VZnCd2In3 (space group C2/m) | vdW-DF | density of states within about 0.2 eV of the Fermi level: 0.396 states/eV per atom
LuTe (space group P-6m2, no. 187) | r²SCAN+D3(BJ)-ATM | density of states within about 0.2 eV of the Fermi level: 0.969 states/eV per atom | mean Fermi velocity: 3.870 10⁵ m/s
FePd5 (space group R32, no. 155) | DFT (PBEsol) | density of states within about 0.2 eV of the Fermi level: 0.858 states/eV per atom | spin polarisation near the Fermi level: -49.83 % | largest spin moment on one atom: 3.276 μB
Sn3Ge2 (space group Cm), +1.2% shear strain between [100] and [010] | TM | density of states within about 0.2 eV of the Fermi level: 0.431 states/eV per atom
Pd3TeSSe4 (space group P3m1), +1% biaxial strain in the (0001) plane | DFT-LDA | density of states within about 0.2 eV of the Fermi level: 0.444 states/eV per atom
MgCuO2 (space group I4mm, no. 107), same cell size and shape as MgSnO2 | vdW-DF3-opt2 | density of states within about 0.2 eV of the Fermi level: 0.191 states/eV per atom | mean Fermi velocity: 6.223 10⁵ m/s
Ta2GaSe2 (space group R-3m, no. 166), biaxially strained by -0.75% in the (0001) plane | rev-vdW-DF2 | density of states within about 0.2 eV of the Fermi level: 0.453 states/eV per atom | energy relative to the unstrained cell: 1.302 meV/atom | mean in-plane stress, positive in tension: -1.359 GPa
TiNbCo3Al3 (space group Pmm2, no. 25) | DFT (PBEsol) | density of states within about 0.2 eV of the Fermi level: 0.801 states/eV per atom | spin polarisation near the Fermi level: -13.95 % | largest spin moment on one atom: 0.390 μB
MoPSb (space group Cmc21), -2.4% biaxial strain in the (100) plane | r2SCAN meta-GGA | density of states within about 0.2 eV of the Fermi level: 0.219 states/eV per atom | energy relative to the unstrained cell: 19.67 meV/atom | mean in-plane stress, positive in tension: -7.415 GPa
VNb5Sn2 (space group P-4m2, no. 115) | rSCAN (remark: doubtful: the cells may differ in a second way, such as a distortion that only some of them made, so their differences needn't come from the stated change) | density of states within about 0.2 eV of the Fermi level: 1.421 states/eV per atom
RuPtPdCu (space group F-43m, no. 216) | r2SCAN meta-GGA | density of states within about 0.2 eV of the Fermi level: 0.701 states/eV per atom | mean Fermi velocity: 2.877 10⁵ m/s | spin polarisation near the Fermi level: -36.72 % | largest spin moment on one atom: 2.247 μB
LuPt2Al2 (space group P4/nmm) | WC (remark: doubtful) | density of states within about 0.2 eV of the Fermi level: 0.448 states/eV per atom
RuRh (space group Pmma, no. 51) | LAK | density of states within about 0.2 eV of the Fermi level: 1.104 states/eV per atom | mean Fermi velocity: 4.132 10⁵ m/s
MnCo7 (space group Fm-3m) | r2SCAN meta-GGA | density of states within about 0.2 eV of the Fermi level: 0.583 states/eV per atom | spin polarisation near the Fermi level: -52.62 % | largest spin moment on one atom: 3.223 μB
Mo2Cu3Ni3 (space group P-6m2, no. 187), under +3.6% shear between [0001] and [11-20] | WC | density of states within about 0.2 eV of the Fermi level: 1.310 states/eV per atom
In4NAs3 (space group P3m1, no. 156), uniaxial strain ∥ [0001]: +3%, transverse dimensions constant | DFT (PBEsol) | density of states within about 0.2 eV of the Fermi level: 0.125 states/eV per atom | energy relative to the unstrained cell: 8.105 meV/atom | uniaxial stress, positive in tension: 3.384 GPa
HfPd2Al (space group P63/mmc, no. 194) | MS-B86bl | density of states within about 0.2 eV of the Fermi level: 0.528 states/eV per atom
Nb6NiAu (space group Pm-3) | DFT (PBEsol) | density of states within about 0.2 eV of the Fermi level: 1.291 states/eV per atom | shear modulus (Hill average): 81.10 GPa | Young's modulus (Hill average): 214.2 GPa | elastic constant C11: 372.0 GPa | elastic constant C12: 112.3 GPa | elastic constant C44: 58.62 GPa
NbSnPtTe6 (space group R3), +2% biaxial strain in the (0001) plane, other dimensions held | optB88-vdW | density of states within about 0.2 eV of the Fermi level: 0.471 states/eV per atom
TaTi2 (space group Fd-3m) | optB88-vdW | density of states within about 0.2 eV of the Fermi level: 1.793 states/eV per atom | spin polarisation near the Fermi level: 8.00 % | largest spin moment on one atom: 0.583 μB
Ta4Mn (space group I4/m), on the lattice of Ta4Mo | optB86b-vdW | density of states within about 0.2 eV of the Fermi level: 0.938 states/eV per atom
ZnAu2Ga (space group P63/mmc), at 10 GPa | DFT (PBEsol) | density of states within about 0.2 eV of the Fermi level: 0.185 states/eV per atom
Hf2Ga3 (space group Cmcm, no. 63), uniaxially strained by -0.75% along [010] | DFT (PBEsol) | density of states within about 0.2 eV of the Fermi level: 0.369 states/eV per atom | uniaxial stress, positive in tension: -1.398 GPa
Nb2Ta5 (space group R-3m, no. 166) | DFT (PBEsol) | density of states within about 0.2 eV of the Fermi level: 1.329 states/eV per atom
Hf4N3 (space group C2/m, no. 12), biaxially strained by -3% in the (001) plane, cell otherwise fixed | DFT (PBEsol) | density of states within about 0.2 eV of the Fermi level: 0.315 states/eV per atom | energy relative to the unstrained cell: 42.67 meV/atom | mean in-plane stress, positive in tension: -18.89 GPa
Fe2Sb3 (space group R-3c, no. 167) | PBEsol+SOC | density of states within about 0.2 eV of the Fermi level: 0.747 states/eV per atom | largest spin moment on one atom: 0.516 μB | largest orbital moment on one atom, in size: 0.026 μB
Mo3IrN (space group Pm-3m, no. 221) | DFT (PBEsol) | density of states within about 0.2 eV of the Fermi level: 0.880 states/eV per atom | shear modulus (Hill average): 178.3 GPa | Young's modulus (Hill average): 452.4 GPa | elastic constant C11: 649.5 GPa | elastic constant C12: 164.3 GPa | elastic constant C44: 144.8 GPa
MnTeS2 (space group R-3m, no. 166), biaxially strained by +2% in the (0001) plane | DFT-LDA | density of states within about 0.2 eV of the Fermi level: 0.723 states/eV per atom | mean Fermi velocity: 3.497 10⁵ m/s | spin polarisation near the Fermi level: -54.21 % | largest spin moment on one atom: 1.912 μB | magnetocrystalline anisotropy (positive for an easy axis): -0.187 meV/atom | magnetocrystalline anisotropy per volume (positive for an easy axis): -1.572 MJ/m³
TiCoGe (space group P-62m, no. 189), uniaxially strained by -0.8% along [0001] | r2SCAN meta-GGA | density of states within about 0.2 eV of the Fermi level: 0.595 states/eV per atom | spin polarisation near the Fermi level: 16.81 % | largest spin moment on one atom: 0.561 μB
Sn2PSe2 (space group R-3m, no. 166), uniaxially strained by +1.6% along [11-20] | vdW-DF-cx | density of states within about 0.2 eV of the Fermi level: 0.231 states/eV per atom
Co3Al2 (space group R-3m, no. 166) | r2SCAN meta-GGA | density of states within about 0.2 eV of the Fermi level: 0.587 states/eV per atom | spin polarisation near the Fermi level: -38.37 % | largest spin moment on one atom: 1.261 μB
Pd3InSn2 (space group P-6m2, no. 187), at a pressure of 2 GPa | SOGGA11 | density of states within about 0.2 eV of the Fermi level: 0.472 states/eV per atom